{"compound": "ferroelectric LiTaO3", "measured": "C44 = 96 GPa, Poisson's ratio = 0.207 (trigonal, 298 K, Hill average of measured adiabatic single-crystal elastic constants), longitudinal speed of sound = 6.2 km/s (single crystal), transverse speed of sound = 3.514 km/s (trigonal, 298 K, Hill average of single-crystal elastic constants), Debye temperature = 527.6 K (trigonal, 298 K, from elastic constants, Hill average of single-crystal elastic constants)", "method": "DFT-PBEsol", "single-crystal elastic constant C44 [GPa]": 90.93, "Voigt-Reuss-Hill Poisson ratio ν_VRH": 0.229, "isotropic aggregate V_P [km s⁻¹]": 5.810, "polycrystalline transverse sound velocity [km s⁻¹]": 3.444, "Θ_D (elastic) [K]": 518.4}